Compound & Space group & Method & Result & observed \\
\hline
Bi$_{3}$SeS$_{3}$ & P2$_{1}$/m & r2SCAN+rVV10 & calculated density 6.76 g/cc; energy relative to competing phases 123 meV atom⁻¹; atomization energy per atom 3.10 eV atom⁻¹; DOS(E$_{F}$) 0.27 per eV per atom & - \\
Pb$_{2}$SiS$_{4}$ & P2$_{1}$/c & r²SCAN & calculated density 5.24 g/cc; energy relative to competing phases 5 meV atom⁻¹; atomization energy per atom 3.91 eV atom⁻¹ & density 5.51 g/cm³ (monoclinic, calculated from X-ray cell) \\